Calculated properties

| compound | system | theory | remark | result |
|---|---|---|---|---|
| uncovered Co(0001) surface | reaction W(CO)5* → W(CO)4* + CO* (further dissociation; following W(CO)6 → W(CO)5* + CO*; the grafted W is bonded to three Co of the surface), periodic surface cell, 0.84 nm² | transition-state theory on rev-vdW-DF2//r2SCAN+rVV10 | not checked against measurements; the saddle may be that of another motion | common logarithm of the rate constant in s⁻¹ for going from the path's initial state over the barrier at 100 °C 7.1; common logarithm of the rate constant in s⁻¹ for going from the path's initial state over the barrier at 200 °C 8.4; common logarithm of the rate constant in s⁻¹ for going from the path's initial state over the barrier at 300 °C 9.3; common logarithm of the rate constant in s⁻¹ for going from the path's initial state over the barrier at 400 °C 9.9 |
| W interstitial in a-In2O3 | charge q = +6, EF − E_VBM = Eg/2, mean of the per-cell minimum-energy sites | PBEsol on r2SCAN geometries | not checked against measurements; a learned potential made the glass | E_sol vs. bulk W -8.19 eV; solution energy relative to a free W atom -17.34 eV |